1. fcc Rh Σ9 (221)[11̄0] symmetrical tilt grain boundary with Cl impurity, one solute atom per 0.87 nm²: r²SCAN (remark: this method missed its lab check) energy change on moving the solute from a substitutional site in bulk Rh to the most stable segregation site -1.24 eV